First-principles data

gas-phase dissociative ionization e⁻ + SiEtCl2 → SiEtCl⁺ + Cl + 2 e⁻; r2SCAN-D4//ωB97X-D3(BJ) (remark: not checked against measurements); thermochemical threshold at 0 K 11.79 eV